r2SCAN+U gives Ruddlesden-Popper MnSr₂O₄ (at 600 K) a phononic part of the thermal conductivity for heat flow along the crystallographic a axis of 5.7 W m-1 K-1, a b-axis lattice thermal conductivity of 5.7 W m-1 K-1 and a c-axis lattice thermal conductivity of 3.8 W m-1 K-1. r2SCAN+rVV10 and r2SCAN predicts that In₂CaAs₂ (P6₃/mmc) has a vibrational frequency with the highest IR intensity of 189 cm-1, an intensity of the strongest infrared line of 1086 km/mol, an IR intensity summed over all modes of 1763 km/mol and a highest polar LO phonon frequency of 233 cm-1. r2SCAN meta-GGA predicts that VSe (P63/mmc) (at 600 K) has a median mean free path of heat-carrying phonons of 11 nm, a median velocity of the phonons responsible for heat conduction of 2.6 km s⁻¹ and a median relaxation time τ of the heat carriers of 3.8 ps. r2SCAN meta-GGA predicts that α-GaPO4 (P3121) (remark: without LO-TO splitting) has a highest-frequency Γ mode without LO–TO splitting of 1188 cm-1. r2SCAN with spin–orbit coupling predicts that conduction-band electrons in InMg₂AgS₄ (I4̄2m) has a peak τ-scaled power factor σS²/τ at room temperature of 2.0 ×10¹⁰ W/(m K² s), a peak τ-scaled power factor σS²/τ at 600 K of 5.4 ×10¹⁰ W/(m K² s) and a peak τ-scaled power factor σS²/τ at 900 K of 9.6 ×10¹⁰ W/(m K² s). HSE06 with spin–orbit coupling gives conduction-band electrons in In₂Se₂S (I4₁md) a Seebeck coefficient α for a doping density of 1e+18/cm³ at 900 K of -461 μV K⁻¹, a Seebeck coefficient α for a doping density of 1e+19/cm³ at 900 K of -267 μV K⁻¹ and a Seebeck coefficient α for a doping density of 1e+20/cm³ at 900 K of -106 μV K⁻¹. r2SCAN with spin–orbit coupling gives conduction-band electrons in ZnSr₂S₃ (Pnma) a Seebeck coefficient α for a doping density of 1e+18/cm³ at 900 K of -567 μV K⁻¹, a Seebeck coefficient α for a doping density of 1e+19/cm³ at 900 K of -370 μV K⁻¹, a Seebeck coefficient α for a doping density of 1e+20/cm³ at 900 K of -187 μV K⁻¹ and a Seebeck coefficient α for a doping density of 1e+21/cm³ at 900 K of -73 μV K⁻¹. r2SCAN with spin–orbit coupling gives electrons in Zn6VO4(PO4)3 (P1) (remark: The electrons are so heavy that they may hop rather than move in bands, which the calculation assumes) a Seebeck coefficient α for a doping density of 1e+18/cm³ at room temperature of -730 μV K⁻¹, a Seebeck coefficient α for a doping density of 1e+19/cm³ at room temperature of -532 μV K⁻¹, a Seebeck coefficient α for a doping density of 1e+20/cm³ at room temperature of -333 μV K⁻¹ and a Seebeck coefficient α for a doping density of 1e+21/cm³ at room temperature of -128 μV K⁻¹. r2SCAN meta-GGA gives WNiP (P-62m) a superconducting Tc for a Coulomb pseudopotential of 0.10 of 13 K and a superconducting Tc for a Coulomb pseudopotential of 0.16 of 8.4 K. r2SCAN and r2SCAN+rVV10 predicts that SrCl₂·6H₂O (P321) has a highest polar LO phonon frequency of 3679 cm-1. r2SCAN+U predicts that La2MgNiO6 (R-3) has a 1D u_rms(La) at 0 K of 0.033 Å, a 1D u_rms(Mg) at 0 K of 0.046 Å, a 1D u_rms(Ni) at 0 K of 0.032 Å and a 1D u_rms(O) at 0 K of 0.058 Å. r2SCAN with spin–orbit coupling gives CdAg₂SiTe₄ (I4̄2m) (remark: The undoped crystal's own electrons and holes change the coefficient by 10 μV/K or more up to 10¹⁸ per cm³ at 600 K and up to 10¹⁹ at 900 K, and the second set's often at heavier doping and lower temperature too. Those values, of which some even have their sign reversed, hang on the gap, and on giving electrons and holes the same relaxation time. r2SCAN usually makes a gap too narrow. HSE06 gives these bands a gap of 0.90 eV) a Seebeck coefficient α at room temperature without doping of -561 μV K⁻¹, a Seebeck coefficient α at 600 K without doping of -304 μV K⁻¹ and a Seebeck coefficient α at 900 K without doping of -208 μV K⁻¹. r2SCAN meta-GGA gives ZnSrOTe (P6₃mc) (remark: signs depend on the cell's orientation) a piezoelectric constant e15 of 0.37 C m⁻², a piezoelectric constant e31 of 0.21 C m⁻² and a piezoelectric constant e33 of 0.07 C m⁻². r2SCAN+U and HSE06 predicts that SrCrIrO6 (P312) (remark: signs depend on the cell's orientation) has a piezoelectric strain tensor component d14 of -2.8 pC/N and a piezoelectric strain tensor component d22 of 1.3 pC/N. r2SCAN+U predicts that Ba₂CoO₆H₆ (P2₁/c) has a Ba rms displacement from equilibrium along a, ⟨u_a²⟩^(1/2), at 298 K of 0.108 Å, a u_rms(Ba) along b at 298 K of 0.110 Å, an rms displacement of Ba along c at 298 K of 0.104 Å, a Co rms displacement from equilibrium along a, ⟨u_a²⟩^(1/2), at 298 K of 0.104 Å, a u_rms(Co) along b at 298 K of 0.105 Å and an rms displacement of Co along c at 298 K of 0.097 Å. r2SCAN with spin–orbit coupling predicts that holes in AgP2 (P21/c) (remark: The undoped crystal's own electrons and holes change the coefficient by 10 μV/K or more up to 10¹⁸ per cm³ at 900 K, and the second set's often at heavier doping and lower temperature too. Those values hang on the gap, and on giving electrons and holes the same relaxation time. r2SCAN usually makes a gap too narrow. HSE06 gives these bands a gap of 1.23 eV) has a (S²σ/τ)_max at room temperature subject to abs(S) ≥ 100 μV/K of 3.5 ×10¹⁰ W/(m K² s) and a (S²σ/τ)_max at T = 600 K subject to abs(S) ≥ 100 μV/K of 29 ×10¹⁰ W/(m K² s).